Calculated properties

| Crystal | Case | Functional | Remark | Result |
|---|---|---|---|---|
| the reaction SiH* → H* + Si* on Ir(100) | - | rev-vdW-DF2 | this method missed its lab check | activation barrier from the adsorbed reactant 0.80 eV |
| the reaction Al(N(CH3)2)2(iPr-amd)* → Al(N(CH3)2)2* + iPr-amd* on Al/Cu-terminated η2-CuAl(001) (axes b < c < a) | iPr-amd: N,N'-diisopropylacetamidinate | r²SCAN+rVV10//rev-vdW-DF2 | the same calculation in rev-vdW-DF2 missed its lab check; DFT didn't follow the whole path | activation barrier from the adsorbed reactant 1.43 eV; energy of the transition state relative to the gas-phase reactant -1.42 eV |
| dissociation of adsorbed CH$_{3}$CH$_{2}$I into adsorbed C$_{2}$H$_{5}$ and I on PF$_{3}$-precovered Rh(111) (3.0 PF$_{3}$ per nm²) | 1.01 nm² cell | r²SCAN+rVV10//rev-vdW-DF2 | the same calculation in rev-vdW-DF2 missed its lab check on clean surfaces' barriers; the slab's lower magnetic state isn't used | activation barrier from the adsorbed reactant 0.55 eV; reverse activation barrier from the separately adsorbed products 1.92 eV; energy of the transition state less that on the clean surface, both relative to the gas 0.08 eV |
| the reaction AlH3(N(CH3)3)* → AlH2(N(CH3)3)* + H* on Al/Ni-terminated NiAl(110) precovered with 0.6 iPr-amd per nm² | 1.64 nm² cell, iPr-amd: N,N'-diisopropylacetamidinate | r²SCAN+rVV10//rev-vdW-DF2 | the same calculation in rev-vdW-DF2 missed its lab check on clean surfaces' barriers | activation barrier from the adsorbed reactant 0.07 eV; energy of the transition state relative to the gas-phase reactant -2.19 eV |
| AlH(CH$_{3}$)$_{2}$(ads) → AlH(CH$_{3}$)(ads) + CH$_{3}$(ads) on RuAl(100) (Al termination, Al precoverage 14.9 nm⁻²) | 1.07 nm² cell | optB88-vdW//rev-vdW-DF2 | the same calculation in rev-vdW-DF2 missed its lab check on clean surfaces' barriers; the barrier may be too high, as the path starts above the reactants' lowest state; the layer is metastable; further bonds break past the saddle | activation barrier from the adsorbed reactant 0.56 eV; reverse activation barrier from the separately adsorbed products 0.59 eV; energy of the transition state relative to the gas-phase reactant -0.95 eV; energy of the transition state less that on the clean surface, both relative to the gas 0.37 eV |
| the reaction SiH4* → SiH3* + H* on Si-terminated NiSi2(111) precovered with 1.7 PF3 per nm² | 1.15 nm² cell | rev-vdW-DF2 | this method missed its lab check on clean surfaces' barriers | activation barrier from the adsorbed reactant 0.73 eV; energy of the transition state relative to the gas-phase reactant 0.49 eV; energy of the transition state less that on the clean surface, both relative to the gas -0.11 eV |
| reaction Ti(HN(CH3)2)(N(CH3)2)Cp(NH)* → Ti(N(CH3)2)Cp(NH)* + HN(CH3)2* on N/Ti-terminated TiN(100) | - | r²SCAN+rVV10//rev-vdW-DF2 | the same calculation in rev-vdW-DF2 missed its lab check | activation barrier from the adsorbed reactant 0.34 eV |
| Hf(NH$_{2}$)(HF)F$_{3}$* → Hf(NH$_{2}$)F$_{3}$* + HF* on Hf/N-terminated HfN(100) | - | rev-vdW-DF2 | this method missed its lab check; freeing the products takes more than this barrier; a reactant or product has no intact minimum | activation barrier from the adsorbed reactant 0.26 eV |